Simulation summary

## O_i in a-InGaZnO4, site of a peroxide dumbbell at defect charge 0, one O lying 1.91 and 2.08 Å from two Ga atoms, its partner 2.00 Å from Zn and 2.17 Å from In
HSE06 results
remark: a learned potential made the glass; not checked against measurements, and a related check on crystals missed; a single hole may be bound too weakly; one site in one model; a lower form of another sort isn't counted
(0/-) defect level below the bottom of the conduction band: 0.46 eV
acceptor ionization energy (0/-): 1.94 eV